Compound	Space group	System	observed	Method	Remark	Result
cuprite (red copper oxide)	-	+3% (110) biaxial strain, out-of-plane dimension fixed	unstrained Cu2O (Pn-3m): band gap 2.2 eV (direct)	HSE06	-	calculated direct band gap 1.872 eV
AgInGeTe₄	No. 82	-	-	GGA-PBEsol	-	second-order elastic constant C33 35.19 GPa; second-order elastic constant C44 19.60 GPa; max. Γ phonon freq. (computed cell) 221.5 cm-1; ν_H 0.294; speed of sound (longitudinal, polycrystalline) 2.675 km s⁻¹; transverse elastic wave velocity in the polycrystal 1.445 km s⁻¹
CaPtAs₂O₈	No. 12	biaxially strained by +1% in the (001) plane	-	PET-MAD-S 1.6 (machine-learned potential)	-	volume per atom 13.1 Å³ per atom
ZnN₆	No. 5	-	-	LDA	-	calculated band gap E_g 3.53 eV
titanium(IV) telluride	No. 139	-	-	rVV10	without LO-TO splitting	ω_max(Γ) 183 cm-1
Ga4AlP4As	I-4m2	-	-	MS0	-	calculated band gap E_g 1.93 eV
Ta₃Cu	No. 223	-	-	PET-OMAD-S (machine-learned potential)	-	G_H 64.23 GPa; polycrystalline Young's modulus (Hill) 171.9 GPa; second-order elastic constant C11 331.0 GPa; second-order elastic constant C12 100.6 GPa; second-order elastic constant C44 42.52 GPa; ν_H 0.339
FeCo₃B₂	No. 42	-	-	HSEsol	-	volume per atom 8.7 Å³ per atom
scandium digermanide	No. 63	biaxially strained by +2% in the (001) plane	-	HSE06	-	electronic density of states near the Fermi level (within about 0.2 eV) 0.381 states/eV per atom; energy relative to the unstrained structure 7.284 meV/atom; average of the two in-plane principal stresses (tension taken as positive) 3.073 GPa
TaZnGe₂	No. 129	-	-	r²SCAN	-	volume per atom 16.1 Å³ per atom
Sc3S	Cmcm	-	-	r²SCAN	-	compression modulus 75 GPa
ScZnIn₂	No. 123	-	-	WC	-	formation energy -0.36 eV atom⁻¹